Relaxed structures from a DFT study of a 6-layer stack of MoS2 in AbA BcB CaC BcB CaC BcB stacking; sites lettered from the bottom, anions in capitals

They can include metastable forms, forms that only their symmetry keeps from distorting, and reference structures, such as a clean host or a free molecule. Many lattices were held, and may come from another functional.

A free-standing sheet (6 Mo and 12 S atoms), relaxed in r2SCAN+rVV10:
18
Lattice="2.7463 -1.5856 0 2.7463 1.5856 0 0 0 49" pbc="T T F"
S 0 0 7.403
Mo 1.831 0 8.961
S 0 0 10.52
S 1.831 0 13.625
Mo 3.662 0 15.183
S 1.831 0 16.742
S 3.662 0 19.837
Mo 0 0 21.395
S 3.662 0 22.953
S 1.831 0 26.046
Mo 3.662 0 27.604
S 1.831 0 29.163
S 3.662 0 32.258
Mo 0 0 33.817
S 3.662 0 35.375
S 1.831 0 38.481
Mo 3.662 0 40.04
S 1.831 0 41.598

A free-standing sheet (6 Mo and 12 S atoms), relaxed in rev-vdW-DF2:
18
Lattice="2.7394 -1.5816 0 2.7394 1.5816 0 0 0 49" pbc="T T F"
S 0 0 7.531
Mo 1.826 0 9.102
S 0 0 10.674
S 1.826 0 13.69
Mo 3.653 0 15.261
S 1.826 0 16.834
S 3.653 0 19.848
Mo 0 0 21.42
S 3.653 0 22.992
S 1.826 0 26.007
Mo 3.653 0 27.579
S 1.826 0 29.151
S 3.653 0 32.167
Mo 0 0 33.739
S 3.653 0 35.311
S 1.826 0 38.326
Mo 3.653 0 39.899
S 1.826 0 41.469

A free-standing sheet (6 Mo and 12 S atoms), relaxed in optB86b-vdW:
18
Lattice="2.7376 -1.5805 0 2.7376 1.5805 0 0 0 49" pbc="T T F"
S 0 0 7.476
Mo 1.825 0 9.047
S 0 0 10.62
S 1.825 0 13.657
Mo 3.65 0 15.229
S 1.825 0 16.802
S 3.65 0 19.837
Mo 0 0 21.409
S 3.65 0 22.982
S 1.825 0 26.018
Mo 3.65 0 27.59
S 1.825 0 29.162
S 3.65 0 32.199
Mo 0 0 33.771
S 3.65 0 35.343
S 1.825 0 38.381
Mo 3.65 0 39.953
S 1.825 0 41.525

A free-standing sheet (6 Mo and 12 S atoms), relaxed in LDA:
18
Lattice="2.7023 -1.5602 0 2.7023 1.5602 0 0 0 49" pbc="T T F"
S 0 0 7.919
Mo 1.802 0 9.475
S 0 0 11.034
S 1.802 0 13.923
Mo 3.603 0 15.48
S 1.802 0 17.04
S 3.603 0 19.934
Mo 0 0 21.492
S 3.603 0 23.05
S 1.802 0 25.948
Mo 3.603 0 27.506
S 1.802 0 29.065
S 3.603 0 31.961
Mo 0 0 33.519
S 3.603 0 35.077
S 1.802 0 37.967
Mo 3.603 0 39.526
S 1.802 0 41.082
